[r2SCAN+rVV10] amorphous hafnium lutetium tantalum lanthanum oxide (Hf₀.₆₇Lu₀.₁₈Ta₀.₀₉La₀.₀₆O₁.₉₂₅) (remark: a learned potential made the glass): density = 9.151 g/cm³, Young's modulus = 135.074 GPa, mean coordination of the cations = 6.383, mean bond length = 2.146 Å, formation energy = -3.686 eV/atom
[r2SCAN+rVV10] amorphous Al81Ta7Hf6La6 oxide (remark: a learned potential made the glass): density = 4.46 g/cm³
[r2SCAN+rVV10] amorphous Se-Ge-Sn (26 at.% Ge and 5 at.% Sn, balance Se) (remark: a learned potential made the glass): density = 4.33 g/cm³
[r2SCAN+rVV10] amorphous Al70Sr30 oxide (remark: a learned potential made the glass): density = 3.54 g/cm³
[r2SCAN+rVV10] amorphous aluminum boron silicon oxide (Al₀.₅₇B₀.₃₅Si₀.₀₈O₁.₅₄) (remark: a learned potential made the glass): density = 2.72 g/cm³
[r2SCAN+rVV10] amorphous Sn54Zn46 oxide (remark: a learned potential made the glass): density = 6.278 g/cm³, Young's modulus = 113.636 GPa, mean coordination of the cations = 5.256, mean bond length = 2.040 Å, formation energy = -1.683 eV/atom
[r2SCAN+rVV10] amorphous Bi67W33 oxide (remark: a learned potential made the glass; the cells have voids): density = 7.53 g/cm³
[r2SCAN+rVV10] amorphous Si₁₈.₈La₉Zr₈.₃O₅₆.₂N₇.₇ (remark: a learned potential made the glass): density = 4.33 g/cm³
[r2SCAN+rVV10] amorphous In17Ge15Se68 (remark: a learned potential made the glass): density = 4.77 g/cm³
[r2SCAN+rVV10] amorphous Sn78Ga13Zn9 oxide (remark: a learned potential made the glass): density = 6.40 g/cm³
[DFT (r2SCAN)] amorphous Fe-Hf-Co-Si (14 at.% Hf, 9 at.% Co and 6 at.% Si, balance Fe) (remark: a learned potential made the glass): density = 9.08 g/cm³
[r2SCAN+rVV10] amorphous Zr₂₆.₄Hf₉.₇O₄₇.₃N₁₆.₆ (remark: a learned potential made the glass): density = 6.688 g/cm³, Young's modulus = 144.367 GPa, mean coordination of the cations = 6.188, mean bond length = 2.144 Å, formation energy = -3.101 eV/atom